{"compound": "Ag12In3Bi", "space_group": "Im-3m", "method": "BLYP", "remark": "doubtful: the k-mesh, or the interpolation on it, may be too coarse", "density of electronic states g(E) within roughly 0.4 eV on either side of the Fermi level [states/eV per atom]": 0.307}
{"compound": "NbMoTe4", "space_group": "P-3m1", "system": "+1% biaxial strain in the (0001) plane", "method": "HSE", "density of electronic states g(E) within roughly 0.4 eV on either side of the Fermi level [states/eV per atom]": 0.342}
{"compound": "SrAu₂BiF₈", "space_group": "P-1", "method": "r²SCAN", "density of electronic states g(E) within roughly 0.4 eV on either side of the Fermi level [states/eV per atom]": 0.433}
{"compound": "Ni₈AuCuSn₂", "space_group": "P3m1", "method": "TM", "density of electronic states g(E) within roughly 0.4 eV on either side of the Fermi level [states/eV per atom]": 0.992}
{"compound": "MnBPb", "space_group": "P2₁/m", "system": "up-up-down-down spin configuration", "method": "r²SCAN", "density of electronic states g(E) within roughly 0.4 eV on either side of the Fermi level [states/eV per atom]": 0.565, "largest local spin magnetic moment μ_spin [Bohr magnetons]": 3.517}
{"compound": "V₂Sn₃Te₁₀", "space_group": "C2/m", "method": "HSE06+D3(BJ)", "density of electronic states g(E) within roughly 0.4 eV on either side of the Fermi level [states/eV per atom]": 0.370, "spin polarisation of the electronic states near the Fermi level [%]": 0.27, "largest local spin magnetic moment μ_spin [Bohr magnetons]": 1.972}
{"compound": "Co₂Ga₃", "space_group": "P-4c2", "method": "GGA-PBEsol", "density of electronic states g(E) within roughly 0.4 eV on either side of the Fermi level [states/eV per atom]": 0.732}
{"compound": "Os2Ni9As", "space_group": "P4/mmm", "method": "MGGAC", "density of electronic states g(E) within roughly 0.4 eV on either side of the Fermi level [states/eV per atom]": 1.371}
{"compound": "Cr₂RuPt", "space_group": "Pmmm", "method": "GGA-PBEsol", "density of electronic states g(E) within roughly 0.4 eV on either side of the Fermi level [states/eV per atom]": 1.110}
{"compound": "TaW₃Se₈", "space_group": "P-6m2", "system": "uniaxially strained by -1% along [11-20]", "method": "rev-vdW-DF2", "density of electronic states g(E) within roughly 0.4 eV on either side of the Fermi level [states/eV per atom]": 0.233, "energy relative to the unstrained structure [meV/atom]": 1.178, "uniaxial stress (+ tensile, − compressive) [GPa]": -1.732}
{"compound": "MnFe₄Pt₃Pd₄", "space_group": "Pmmm", "system": "shear strain of +4.5% between the [100] and [010] directions", "method": "v2-sregTM", "remark": "not the ground state", "density of electronic states g(E) within roughly 0.4 eV on either side of the Fermi level [states/eV per atom]": 0.783, "spin polarisation of the electronic states near the Fermi level [%]": -46.64, "largest local spin magnetic moment μ_spin [Bohr magnetons]": 3.711}
{"compound": "Ag₂Cu₅", "space_group": "C2/c", "method": "r²SCAN", "density of electronic states g(E) within roughly 0.4 eV on either side of the Fermi level [states/eV per atom]": 0.290}
{"compound": "Hf₂ZrNbS₈", "space_group": "P3m1", "system": "uniaxially strained by +0.8% along [1-100]", "method": "HSE06+D3(BJ)", "remark": "doubtful: the run may have ended in a false, metastable or unconverged electronic or spin state", "density of electronic states g(E) within roughly 0.4 eV on either side of the Fermi level [states/eV per atom]": 0.146}
{"compound": "Ti₃TaNb₂GeSi₂", "space_group": "Ima2", "method": "HSE", "density of electronic states g(E) within roughly 0.4 eV on either side of the Fermi level [states/eV per atom]": 0.557}
{"compound": "MnFeCo₄Ga₂", "space_group": "R3m", "method": "r²SCAN", "density of electronic states g(E) within roughly 0.4 eV on either side of the Fermi level [states/eV per atom]": 0.628, "spin polarisation of the electronic states near the Fermi level [%]": -18.94, "largest local spin magnetic moment μ_spin [Bohr magnetons]": 3.224}
{"compound": "SrNiPdInSi", "space_group": "Pma2", "method": "GGA-PBEsol", "density of electronic states g(E) within roughly 0.4 eV on either side of the Fermi level [states/eV per atom]": 0.585}